Task: estimate the SevenNet-l3i5 (machine-learned potential) result for monoclinic Cr2Ta2C3 (C2/m) (+2% isotropic strain within the (010) plane) (remark: without LO-TO splitting).
Answer: ω_max(Γ) 634 cm-1

Q: What does r2SCAN give for TiWO5 (Amm2)?
A: The cell volume per atom is 13 Å³ per atom.

Task: estimate the optB86b-vdW result for VPtNi (P-6m2).
Answer: cell volume per atom 13 Å³ per atom

Task: estimate the HSE06 result for Na2O (Fm-3m).
Answer: calculated Eg 3.5 eV

Task: estimate the LDA result for rhombohedral Ti3Se (R-3c) (remark: without LO-TO splitting).
Answer: ω_max(Γ) 377 cm-1

Q: What does PBEsol give for Al2BP3 (Imm2)?
A: The cell volume per atom is 17 Å³ per atom.

Task: estimate the r2SCAN result for monoclinic YAl2GaN4 (Pm).
Answer: lowest ω_opt(Γ) (< 0 if imaginary) 124.9 cm-1

Task: estimate the GW (G0W0 from r²SCAN) result for monoclinic ZnH4O2Br2 (C2/m).
Answer: calculated smallest valence-to-conduction band gap at the same k-point 6.086 eV

Q: What does HSE12s give for monoclinic Cd3Zn2Se3STe (Cm) (remark: without LO-TO splitting)?
A: The ω_max(Γ) is 298 cm-1.

Task: estimate the HSE06 result for tetragonal Pt5Mg (P4/mmm).
Answer: formation energy -0.3 eV atom⁻¹

Q: What does r2SCAN give for monoclinic MgSnSiO5 (Cc)?
A: The electron effective mass m* is 0.40 m_e.

Q: What does PET-OMat-S (machine-learned potential) give for Ta3C2 (P4/mbm)?
A: The cell volume per atom is 12 Å³ per atom.